First-principles data

Crystal; Space group; System; Theory; Result; expt.
trigonal InAl5AsSb5; P3m1, #156; -; DFT-r2SCAN; hole mass (harmonic mean over directions) 0.186 m_e; -
cubic HgNi; Pm-3m, #221; ε_biax = -2.25% in the (001) plane; PET-MAD-S 1.6 (machine-learned potential); lowest optical phonon at the zone centre (negative if imaginary) 170.4 cm⁻¹; -
Ga5N3As2; R3m; on the lattice of Ga5N3P2; rMS-RPBEl; theoretical band gap 0.0 eV; -
monoclinic Cu2MgSiSeTe3; Cm, #8; -; DFT-HSE06; volume 26 Å³/atom; -
orthorhombic silicon carbide; Imm2, #44; -; PBEsol on HSE06 bands + SOC; electron mobility at 300 K (mean over directions) 2011 cm²/(V s); SiC (α, 6H, P63mc): electron mobility 400 cm²/(V s) (298 K)
B6Sb5P; P31m; -; PET-OMat-S+D3(BJ) (machine-learned potential); formation energy 0.3 eV/atom; -
GeS2; I-42d; +3% biaxial strain in the (001) plane; DFT-r2SCAN; lowest optical phonon at the zone centre (negative if imaginary) 99.32 cm⁻¹; -
rhombohedral HgSnAsSb; R3m, #160; -; PET-OMat-S (machine-learned potential); "elastic constant C44 7.21 GPa; Poisson's ratio (Hill average) 0.341; longitudinal speed of sound in a polycrystal 2.875 km/s; transverse speed of sound in a polycrystal 1.413 km/s; elastic Debye temperature 147.0 K"; -